HSE06 hybrid DFT run on c-indium sesquioxide, Br atom occupying an O lattice site (Br_O), spin-polarized, total moment 1 μB at charge state +2 and 0 μB at charge state +1 (remark: from an extrapolated curve; such barriers missed their lab check, and real ones can be far lower) finished: Marcus barrier for conduction-band electron capture by the +2 charge state = 0.28 eV
DD-r2SCAN run on monoclinic gallia, Sr atom occupying a Ga lattice site (Sr_Ga), 6-fold O-coordinated Ga site, mean distance 2.00 Å, total magnetic moment 2 μB for q = +1 and 1 μB for q = 0, metastable configuration for q = 0 (remark: the same atoms are lower as another defect; such barriers missed their lab check, and real ones can be far lower) finished: Marcus barrier for conduction-band electron capture by the +1 charge state = 1.62 eV
HSE06 hybrid DFT run on Si (silicon), Au-Cr pair (Au_Si–Cr_i), spin-polarized, total moment 2 μB at charge state +1 and 3 μB at charge state 0 (remark: may be a broken-symmetry spin state; such barriers missed their lab check, and real ones can be far lower) finished: Marcus barrier for conduction-band electron capture by the +1 charge state = 2.11 eV, E_b,p (classical, CC diagram, q = 0 before capture) = 0.09 eV, hole capture barrier from Marcus theory (initial charge state 0) = 0.08 eV
r2SCAN meta-GGA run on GaN (gallium(III) nitride), Be-Mg pair (Be_Ga–Mg_Ga), spin-polarized, total moment 1 μB at charge state +1 and 0 μB at charge state 0 (remark: one charge is never the lowest (negative U); the spin is unsure; one charge would lose its carrier to a band; from an extrapolated curve; such barriers missed their lab check, and real ones can be far lower) finished: Marcus barrier for conduction-band electron capture by the +1 charge state = 0.47 eV, E_b,p (classical, CC diagram, q = 0 before capture) = 0.31 eV, hole capture barrier from Marcus theory (initial charge state 0) = 0.32 eV